GaIn3Se4 in P3m1, +1% uniaxial deformation along [0001] / PBE+D3(BJ) / direction-averaged hole mass mh (harmonic mean) 0.145 m_e
Ga4B3P7 in Cm / PBE (remark: doubtful) / direction-averaged hole mass mh (harmonic mean) 0.265 m_e
WMoTe4 in P-6m2 / rev-vdW-DF2 (remark: doubtful) / direction-averaged hole mass mh (harmonic mean) 1.418 m_e
WTiO5 in C2 / PBEsol (remark: doubtful) / direction-averaged hole mass mh (harmonic mean) 3.015 m_e
Li3TaO4 (trilithium tantalate) in Pmn21, +1% strain along the [001] axis, no transverse cell relaxation / r2SCAN (remark: doubtful) / direction-averaged hole mass mh (harmonic mean) 3.521 m_e
WSO6 in P4mm / LAK (remark: doubtful) / direction-averaged hole mass mh (harmonic mean) 1.493 m_e
SnSiO4 in P21, P = 4.5 GPa / RPBE+D3 (remark: doubtful) / direction-averaged hole mass mh (harmonic mean) 6.848 m_e
NbTiBaLiO6 in F-43m / PBEsol (remark: doubtful) / direction-averaged hole mass mh (harmonic mean) 1.429 m_e
CdZnSn2O6 in R3, +1% biaxial strain in the (0001) plane / PBE / direction-averaged hole mass mh (harmonic mean) 2.769 m_e / energy relative to the unstrained structure 2.160 meV per atom / mean biaxial stress (tension positive) 2.986 GPa
defect chalcopyrite zinc gallium sulfide, -1% uniaxial deformation along [100] / GLLB-SC / direction-averaged hole mass mh (harmonic mean) 0.668 m_e
Sn3GeO8 in Immm, under biaxial strain of +1% in the (100) plane / r2SCAN / direction-averaged hole mass mh (harmonic mean) 1.428 m_e / energy relative to the unstrained structure 2.095 meV per atom / mean biaxial stress (tension positive) 3.279 GPa
HgCd2MgSe4 in Cm / LDA / direction-averaged hole mass mh (harmonic mean) 0.183 m_e
NaCl-type strontium monosulfide, P = 3 GPa / PBEsol / direction-averaged hole mass mh (harmonic mean) 0.485 m_e
SnGe3Te4 in Cm, -1.5% (001) biaxial strain, out-of-plane dimension fixed / MS2 / direction-averaged hole mass mh (harmonic mean) 0.161 m_e
K2HfF6 (potassium hafnium fluoride) in C2/c, under biaxial strain of +2% in the (001) plane / PBEsol (remark: doubtful) / direction-averaged hole mass mh (harmonic mean) 8.765 m_e
ZnGeTi2O6 in R3 / PBEsol / direction-averaged hole mass mh (harmonic mean) 6.685 m_e
HfZrO4 (hafnium zirconate) in R-3m, P = 3 GPa / r2SCAN / direction-averaged hole mass mh (harmonic mean) 0.708 m_e
YGaO3 in C2/m / r2SCAN / direction-averaged hole mass mh (harmonic mean) 2.475 m_e
cubic perovskite strontium titanium oxide / PBEsol (remark: doubtful) / direction-averaged hole mass mh (harmonic mean) 1.141 m_e
TiHfSn2O6 in Fm-3m, cell parameters taken from Pb2HfTiO6 / PBE / direction-averaged hole mass mh (harmonic mean) 0.389 m_e
HfGeSi2O8 in Pmmm / r2SCAN / direction-averaged hole mass mh (harmonic mean) 1.831 m_e
MgCd2ZnO4 in P3m1 / AM05 / direction-averaged hole mass mh (harmonic mean) 0.335 m_e
HfSi2O6 in C222 / PBE (remark: doubtful) / direction-averaged hole mass mh (harmonic mean) 1.953 m_e
AlTaO4 (aluminum orthotantalate) in Cmc21, sheared by +6.75% between the [001] and [010] axes / PBEsol (remark: doubtful) / direction-averaged hole mass mh (harmonic mean) 1.322 m_e
Ga2AlAs3 in R3 / PBE / direction-averaged hole mass mh (harmonic mean) 0.114 m_e
NbBiC2 in P63mc, P = 1 GPa / PBE+D3(BJ) (remark: doubtful: the gap is so narrow that the bands may be inverted) / direction-averaged hole mass mh (harmonic mean) 0.322 m_e
Sn2ZrBa3O9 in P4/mmm / LAK / direction-averaged hole mass mh (harmonic mean) 1.621 m_e
SnGeSiN4 in Cm, +1% biaxial strain in the (001) plane, other dimensions held / PBEsol / direction-averaged hole mass mh (harmonic mean) 0.654 m_e / energy relative to the unstrained structure 3.491 meV per atom / mean biaxial stress (tension positive) 5.524 GPa
AlGa2B2N5 in Imm2 / rVV10 (remark: doubtful) / direction-averaged hole mass mh (harmonic mean) 0.859 m_e
Pb3Zr2TiO9 in Amm2 / r²SCAN+rVV10 / direction-averaged hole mass mh (harmonic mean) 0.557 m_e
Al2B2N3As in Pmm2, at 8 GPa / PBEsol (remark: doubtful: the gap is so narrow that the bands may be inverted) / direction-averaged hole mass mh (harmonic mean) 0.169 m_e
Li5PS4Cl2 in Amm2 / TPSS / direction-averaged hole mass mh (harmonic mean) 1.455 m_e